{"formula": "Si4C3Ge", "sg": "Pmm2", "xc": "r²SCAN", "N(E) within ~0.2 eV of E_F [states/eV per atom]": 0.095}
{"formula": "SnTi4PN2", "sg": "P-6m2", "xc": "MACE-MPA-0 (machine-learned potential)", "atomic volume [A^3/atom]": 13.3}